Computed values

crystal; symmetry; case; theory; formation energy [eV per atom]; measured
Al2SiTe; C2/m; -; r2SCAN+rVV10; -0.18; -
NaCaTiTaO6; Pc; -; r2SCAN+rVV10; -3.21; -
SrAl2O4; P21; no spin; r2SCAN+rVV10; -3.36; SrAl2O4 (P21): formation enthalpy -2338.9 kJ/mol (298 K)
CaCu2SiTeSe3; Cm; -; r²SCAN; -0.72; -
CaCrP2O7; P-1; -; r2SCAN+U; -2.72; -
LaNdTe3; Pnma; -; r2SCAN+rVV10; -1.81; -
SrNi5As3; Cmcm; -; r²SCAN; -0.56; -
PbSn(BO3)2; R-3; -; HSE06; -2.02; -